DFT (PBEsol) gives Ca4SeTe3 [#65] a formation energy of -1.73 eV atom⁻¹.
SevenNet-l3i5 (machine-learned potential) gives Mg4RhAu [#123] (remark: doubtful: it relaxed to a cell whose proportions differ from the given one's by over 8%) a formation energy of -0.43 eV atom⁻¹.
MACE-MPA-0 (machine-learned potential) gives Mn4ZnGa3Ge4 [Amm2] a formation energy of -0.13 eV atom⁻¹.
PET-OMat-S (machine-learned potential) gives KLi2Bi [#59] a formation energy of -0.47 eV atom⁻¹.
DFT (PBEsol) gives Zn3SnSe4 [#121] a formation energy of -0.46 eV atom⁻¹.
MACE-MPA-0 (machine-learned potential) predicts that IrPdZnGa [F-43m] has a formation energy of -0.46 eV atom⁻¹.
DFT (PBEsol) predicts that Rb6OTe2 [#164] has a formation energy of -1.01 eV atom⁻¹.
r2SCAN+rVV10 gives ScIrPtSn [#119] a formation energy of -0.87 eV atom⁻¹.
SevenNet-0 (machine-learned potential) predicts that ZnCd3Te4 [#160] has a formation energy of -0.48 eV atom⁻¹.
DFT (PBEsol) gives LiLaCoAl2 [P4/mmm] a formation energy of -0.26 eV atom⁻¹.
PBEsol+D3(BJ)+SOC predicts that CsRbLiInH6 [#156] (remark: doubtful: it includes the strain energy of another functional's geometry) has a formation energy of -0.19 eV atom⁻¹.
SevenNet-l3i5 (machine-learned potential) gives thortveitite-type In2Si2O7 a formation energy of -2.25 eV atom⁻¹.
DFT (PBEsol) gives Sn2PbSi [#160] a formation energy of 0.22 eV atom⁻¹.
DFT (r2SCAN) gives Hf2MoAl3 [#166] a formation energy of -0.46 eV atom⁻¹.
SevenNet-l3i5 (machine-learned potential) gives Ca6Bi3IBr2 [#12] a formation energy of -1.27 eV atom⁻¹.
DFT (PBEsol) gives TaCo2Ni [#123] a formation energy of -0.32 eV atom⁻¹.